MoI<sub>2</sub> + H → MoI + HI reaction with all species adsorbed on Mo(111) by rev-vdW-DF2 => r(Mo···I) of the scissile bond in the transition structure 3.87 Å, d<sub>TS</sub>(I-H), forming bond 1.79 Å, imaginary frequency of the transition state (magnitude, rigid slab) 272 cm^-1, net Bader charge on the adsorbate in the activated complex -0.67 e, ZPE correction to the forward barrier -0.06 eV